{"compound": "Lu2Se3", "space_group": "C2/c", "method": "PBEsol", "average volume per atom [Å³/atom]": 26}
{"compound": "Nb4InGa", "space_group": "C2/m", "method": "r2SCAN", "wavenumber of the lowest-lying optical phonon at the Brillouin zone centre (negative if imaginary) [cm⁻¹]": 92.99}
{"compound": "BaGaInTe4", "space_group": "P-42m", "method": "MACE-MPA-0 (machine-learned potential)", "compression modulus [GPa]": 17}
{"compound": "ordered Si0.5Ge0.5", "space_group": "P6_3mc", "method": "evGW0@r2SCAN", "calculated min. direct gap [eV]": 1.522}